formula	case	functional	remark	net Ir growth per cycle (400 °C) [atoms/nm²]
thermal ALD of iridium on the Ir(211) surface by sequential exposure to dicarbonyl(cyclopentadienyl)iridium(I) and O2	doses: 10 Pa for 2 s then 100 Pa for 10 s, with 5 s purges	a mean-field microkinetic model on optB88-vdW//rev-vdW-DF2 (worse than guessing on published processes)	this model missed its lab check; every site acts as a step edge in the model; the precursor already loosens a ligand as it lands; the model has no sink for the precursor's carbon, so any that stays limits growth; self-limited growth; the outcome rests on a by-product's vapour pressure, which is very unsure	11